Computed values

[DFT-r2SCAN] Sn₂SiSe₂S₂ (No. 8) (remark: doubtful: the cell and its end members may not have kept one structure): energy of mixing from Sn2SiSe4 and Sn2SiS4 in the Cm structure = -5.251 meV/atom